Calculated properties

Within r²SCAN on r²SCAN+rVV10 geometries, an O atom (in C8H11O2Si; bonded to C and Si; accepting an H bond from O; one of 2 alike) of the adsorbed product of the step O-H* + SiPh(OMe)3 → O-SiPh(OMe)2* + MeOH on (101) face of alpha-cristobalite SiO2 carrying 4.9 hydroxyls per square nanometre as single silanols (at a coverage of 0.61/nm²) (remark: the product may have lower forms) is found to have an O Bader charge (ground state) of -1.39 e, a Bader charge on core-ionised O, counting the hole's positive charge of -0.79 e, an adsorbate Bader electron gain in the core-hole state (overstates charge transfer) of 0.10 and a full span of initial-state O 1s XPS shifts within the set of like atoms (highest − lowest) of 0.10 eV.